DFT results

The reaction WF6 → WF5* + F* (opening one of the surface's Si-O bonds) on methylated amorphous SiO2 with 2.8 Si-CH3/nm² and 1.4 OH/nm² (model of SiOCH) (1.45 nm² supercell, gas pressure 10 Pa) was studied in transition-state theory on rev-vdW-DF2//r2SCAN+rVV10 (remark: this method missed its lab check on sticking probabilities; one patch of a glass that a learned potential made; the slab may have a lower form; with estimated vibrations), where its log10 of the rate constant of the reaction from the adsorbed state in s⁻¹ (250 °C) equals 1.2.